Computed values

ordered CdSe0.5Te0.5 (Pmmn, no. 59) | BLYP | computed bandgap: 0.00 eV
MnZn2Al6 (P-62c, no. 190) | HSE | magnetic moment: 0.35 μ_B/atom
calcium ferrite-type CaAl2O4 (Pnma, no. 62), (001) plane strained biaxially by +1.5% | r²SCAN | strain energy: 4.944 meV atom⁻¹ | average in-plane stress (σ_xx + σ_yy)/2 (tensile > 0): 5.779 GPa
C2Br3N (Cmc2_1, no. 36), pressurized to 3 GPa | GW (G0W0@HSE06) | computed min. direct gap: 5.579 eV
Sr4ZnCd (P4/nmm) | GGA-PBEsol | computed bandgap: 0.00 eV
Nb2WMoSe8 (Pmm2, no. 25), +2.25% strain applied along the [100] axis | r2SCAN+D3(BJ) | distance from niobium to the furthest atom in its first coordination sphere: 2.590 Å | average transverse strain: -0.471 %
AuInSn (R3m) | SevenNet-0 (machine-learned potential) | c44: 7.79 GPa | Poisson's ratio (Hill): 0.454 | longitudinal acoustic velocity (polycrystalline average): 2.278 km s⁻¹ | shear sound speed (polycrystalline): 0.664 km s⁻¹ | Debye temperature derived from elastic moduli: 77.04 K
TiNi2In (P4/mmm, no. 123) | PET-OMat-S (machine-learned potential) | lowest zone-center optical phonon frequency (negative if imaginary): 106.5 cm^-1